BEEF-vdW run on Y₃InN [Pm-3m] finished: enthalpy of formation = -1.0 eV atom⁻¹
DFT-PBEsol run on Zr₂Ta₃Ir [R-3m] finished: enthalpy of formation = -0.4 eV atom⁻¹